compound; case; functional; remark; C_Q(¹⁷O) [MHz]; quadrupole asymmetry parameter η
amorphous InGaZnO4 quenched at 3 K/ps; "O atom (bonded to 3 In and 1 Zn; 3.26 Å from the defect) at interstitial H (charge -1; as a hydroxyl; nearest metals Ga at 2.4 Å, Zn at 2.6 Å, Ga at 2.6 Å, In at 2.7 Å and In at 2.9 Å)"; DFT (r2SCAN); "such values missed their lab check; a learned potential made the glass; metals trap two of the electrons, and in HSE06 such forms are almost never as stable as charge +1; includes a lasting rearrangement of the glass"; -1.87; 0.52